DFT results

[TiCl2(OH)2(H2O)2]- (solvent: water), distorted octahedral, doublet
functional: ωB97M-V/SMD//B3LYP-D4 with no outer waters
Ti charge in Knizia's intrinsic atomic orbital scheme: 1.21 e
average net charge per Cl ligand from IAO population analysis: -0.69 e
average IAO charge per water ligand: 0.11 e
mean partial charge per coordinated hydroxide in the intrinsic atomic orbital basis: -0.52 e
IAO charge on the most positive H: 0.425 e
Ti spin population: 0.97